First-principles data

With RPBE + dilute-defect thermodynamics, we obtain for Al2Ti (Cmmm) (0.2 at.% excess Al, with the a axis shorter than b) (remark: the same calculation in r2SCAN missed its lab check on diffusion in compounds; a lower path may exist; may not be converged with the cell's size) an E$_{a}$,eff for Ti_i-mediated diffusion along [001] at 300 °C (formation + migration) of 5.89 eV.
With PBEsol + dilute-defect thermodynamics, we obtain for Al$_{3}$Ti (I4/mmm) (Al-rich by 0.2 at.%, D0_22 phase) (remark: the same calculation in r2SCAN missed its lab check on diffusion in compounds) an effective activation energy of diffusion perpendicular to the c axis at 300 °C, Ti interstitial mechanism, formation and migration included of 6.20 eV.